{"compound": "Al7BN8", "space_group": "Cm", "system": "Ce on B's site, an ordered alloy", "method": "DFT-HSE06", "remark": "not checked against measurements", "zero-phonon line energy E_ZPL for capture of an electron by the defect with charge +1 [eV]": 2.90, "reorganisation energy λ for electron capture by a centre of charge +1 [eV]": 0.82, "mean phonon energy ħω for electron capture at q = +1 [meV]": 88, "lower-bound Huang-Rhys factor for capture of an electron by the defect with charge +1": 9.3, "classical NMP barrier (e⁻ capture, initial charge state +1) [eV]": 1.32, "emission maximum assuming radiative electron capture by a center of charge +1 [eV]": 2.08}
{"compound": "ordered Hf0.5Zr0.5O2", "space_group": "P2_1, monoclinic", "system": "iron at an interstitial site (Fe_{i}), ordered phase of the alloy", "method": "r²SCAN with HSE06 band edges", "remark": "a lower state may be missing", "zero-phonon line energy E_ZPL for capture of an electron by the defect with charge +3 [eV]": 3.50, "reorganisation energy λ for electron capture by a centre of charge +3 [eV]": 0.84, "mean phonon energy ħω for electron capture at q = +3 [meV]": 70, "lower-bound Huang-Rhys factor for capture of an electron by the defect with charge +3": 12.1, "classical NMP barrier (e⁻ capture, initial charge state +3) [eV]": 2.09, "300 K emission peak width (FWHM) for capture of a CBM electron by the +3 charge state [eV]": 0.61}
{"compound": "ordered Ga0.25Al0.75P", "space_group": "P-43m, cubic", "system": "carbon at an interstitial site (C_{i}), ordered phase of the alloy", "method": "DD-RSH-CAM", "remark": "a lower state may be missing; this method missed its lab check on levels", "zero-phonon line energy E_ZPL for capture of an electron by the defect with charge +1 [eV]": 1.56, "reorganisation energy λ for electron capture by a centre of charge +1 [eV]": 0.39, "mean phonon energy ħω for electron capture at q = +1 [meV]": 62, "lower-bound Huang-Rhys factor for capture of an electron by the defect with charge +1": 6.3, "classical NMP barrier (e⁻ capture, initial charge state +1) [eV]": 0.86, "emission maximum assuming radiative electron capture by a center of charge +1 [eV]": 1.17}